First-principles data

crystal; space group; system; theory; remark; result
NH2- and NH-covered beta-phase Si3N4(0001) (6.0 and 6.0 per nm², respectively); -; "N atom (in C4H12NSi; bonded to 2 C and Si; accepting an H bond from N) of the adsorbed product of the step N-H* + SiMe2(NMe2)2 → N-SiMe2(NMe2)* + HNMe2, θ = 0.67 nm⁻²"; r²SCAN on r²SCAN+rVV10 geometries; the product may have lower forms; "Bader charge of N (ground state) -1.54 e; Bader charge of N (with the core hole, counting its charge) -1.33 e; adsorbate's gain of Bader electrons with the core hole (which overstates the charge transfer) 0.11"
GaN(0001) with 75% F coverage relative to the top-layer Ga sites; -; "surface N atom (bonded to 4 Ga; 2.3 Å below the surface's top heavy atom; one of 7 alike)"; r²SCAN on r²SCAN+rVV10 geometries; the slab has an unscreened polarization field; "Bader charge of N (ground state) -1.56 e; Bader charge of N (with the core hole, counting its charge) -1.32 e; range of the initial-state N 1s shifts over the like atoms (highest less lowest) 0.05 eV"
gaseous imidazole; -; N atom (bonded to 2 C), isolated molecule; r²SCAN on r²SCAN+rVV10 geometries; -; "Bader charge of N (ground state) -1.24 e; Bader charge of N (with the core hole, counting its charge) -1.10 e"
2H-aluminium nitride; -; P_Al center, in the q = 0 charge state; r²SCAN; -; "Bader charge of N (mean over 3 atoms 1.8 Å from the defect's centre) -2.25 e; Bader charge of N (one atom 2.8 Å from the defect's centre) -2.36 e; Bader charge of Al (mean over 9 atoms 3.1 Å from the defect's centre) 2.40 e; Bader charge of N (one atom 3.1 Å from the defect's centre) -2.39 e; Bader charge of Al (one atom 3.2 Å from the defect's centre) 2.40 e; Bader charge of Al (one atom 4.8 Å from the defect's centre) 2.42 e"
gaseous tris(dimethylamido)antimony (Sb(NMe2)3); -; "N atom (bonded to 2 C and Sb; one of 3 alike), single molecule in vacuum"; r²SCAN on r²SCAN+rVV10 geometries; -; "Bader charge of N (ground state) -1.30 e; Bader charge of N (with the core hole, counting its charge) -1.20 e"
amorphous SiO2 with 4.1 OH per nm²; -; "N atom (in a molecule with no bond to the surface; bonded to 3 H; accepting an H bond from O, donating an H bond to O) of intact adsorbed NH3, coverage 0.69 per nm²"; r²SCAN on r²SCAN+rVV10 geometries; "one small patch, and a learned potential made the glass; the surface is metastable, as it has a lower form"; "Bader charge of N (ground state) -1.24 e; Bader charge of N (with the core hole, counting its charge) -1.25 e; adsorbate's gain of Bader electrons with the core hole (which overstates the charge transfer) 0.14"
bare Ru(0001); -; N atom (bonded to 2 C and Ti) of intact adsorbed Ti(NMe2)4, coverage 0.99 per nm²; r²SCAN on r²SCAN+rVV10 geometries; -; Bader charge of N (ground state) -1.22 e
amorphous HfO2 with 6.7 OH groups/nm²; -; "N atom (bonded to 2 C and Zr; one of 2 alike) of intact adsorbed Zr(NMe2)4, θ = 0.84 nm⁻²"; r²SCAN on r²SCAN+rVV10 geometries; "one small patch, and a learned potential made the glass; at best metastable, as a reacted form is lower; a bond of the surface opens"; "Bader charge of N (ground state) -1.29 e; Bader charge of N (with the core hole, counting its charge) -1.22 e; adsorbate's gain of Bader electrons with the core hole (which overstates the charge transfer) 0.14; range of the initial-state N 1s shifts over the like atoms (highest less lowest) 0.10 eV"
sapphire (aluminum(III) oxide); -; N_i center, charge -1, atom: N with 1 O at 1.50 Å and 3 Al at 1.84 to 1.90 Å, part of the defect; r²SCAN; -; Bader charge of N (ground state) -1.36 e
bare TiN(100); -; "N atom (in C6H18N3Sn; bonded to 2 C and Sn) of reacted Sn(NMe2)4 (split into C6H18N3Sn (on Ti) and C2H6N (on Ti)), coverage 0.86 per nm²"; r²SCAN on r²SCAN+rVV10 geometries; "other products may be lower; the hole is probably overscreened in this small cell; a charge-transfer final state, so the main line may lie higher"; "Bader charge of N (with the core hole, counting its charge) -1.19 e; adsorbate's gain of Bader electrons with the core hole (which overstates the charge transfer) 0.57"
4H-carborundum; P63mc, #186; (V_C + N_C) complex, 4H polytype, charge +1, on the C site with 4 Si at 1.89 Å and the C site with 4 Si at 1.88 to 1.90 Å, atom: N with 4 Si at 1.88 to 1.90 Å, part of the defect; r²SCAN; -; Bader charge of N (ground state) -2.32 e
hydroxylated anatase TiO2(001) at a terminal OH coverage of 4.7 nm⁻²; -; "N atom (in C4H13N2OTi; bonded to 2 C and Ti; one of 2 alike) of the adsorbed product of the step O-Ti(NMe2)3* + H2O → O-Ti(NMe2)2(OH)* + HNMe2 (earlier: Ti(NMe2)4 binds at O-H and loses NMe2 as HNMe2), θ = 0.78 nm⁻²"; r²SCAN on r²SCAN+rVV10 geometries; "the real surface's full reconstruction is left out; the product may have lower forms"; "Bader charge of N (ground state) -1.23 e; Bader charge of N (with the core hole, counting its charge) -1.19 e; adsorbate's gain of Bader electrons with the core hole (which overstates the charge transfer) 0.19; range of the initial-state N 1s shifts over the like atoms (highest less lowest) 0.23 eV"